Computed values

formula	theory	remark	hole effective mass m_h* harmonically averaged over directions [m_0]
cubic perovskite ZrPbO3	TASK	doubtful	1.581